Computed values

At the r2SCAN+U level, Ba3Mn2O9Pu in P-3m1 shows a density of states at the Fermi level with spin-orbit coupling of 0.50 per eV per atom.
At the r2SCAN level, HfIr6Zn5 in Cmmm shows a density of states at the Fermi level with spin-orbit coupling of 0.39 per eV per atom and a cohesive energy with SOC of 4.70 eV atom⁻¹.
At the r2SCAN+rVV10 level, I in Immm shows a density of states at the Fermi level with spin-orbit coupling of 0.53 per eV per atom.
According to r2SCAN, Heusler GaHfPd2 has a density of states at the Fermi level with spin-orbit coupling of 0.52 per eV per atom.
According to r2SCAN, HfZr2Pd4As4 in Pm has a density of states at the Fermi level with spin-orbit coupling of 0.10 per eV per atom.
According to r2SCAN, PdPt9Ru2 in P4/mmm has a density of states at the Fermi level with spin-orbit coupling of 1.22 per eV per atom.
According to r2SCAN, In2Pt2Zn in Immm has a density of states at the Fermi level with spin-orbit coupling of 0.32 per eV per atom.
According to r2SCAN, AuNiRhSn in F-43m has a density of states at the Fermi level with spin-orbit coupling of 0.65 per eV per atom.
At the r2SCAN level, C2DyW in Pnma shows a density of states at the Fermi level with spin-orbit coupling of 0.29 per eV per atom.
According to r2SCAN, CuSb5Ti10 in I422 has a density of states at the Fermi level with spin-orbit coupling of 0.66 per eV per atom.
At the r2SCAN level, Hf2IrMo in Fm-3m shows a density of states at the Fermi level with spin-orbit coupling of 0.95 per eV per atom.
According to r2SCAN, Pt5SiSn in P4/mmm has a density of states at the Fermi level with spin-orbit coupling of 0.14 per eV per atom.
According to r2SCAN+rVV10, PTeY2 in R3m has a density of states at the Fermi level with spin-orbit coupling of 0.49 per eV per atom.
At the r2SCAN level, AuFe2Pd in P4/mmm shows a density of states at the Fermi level with spin-orbit coupling of 0.58 per eV per atom.
At the r2SCAN level, As2HfP2Zr3 in P3m1 shows a density of states at the Fermi level with spin-orbit coupling of 0.26 per eV per atom.
At the r2SCAN level, CaYbC2Br in P-1 shows a density of states at the Fermi level with spin-orbit coupling of 0.56 per eV per atom.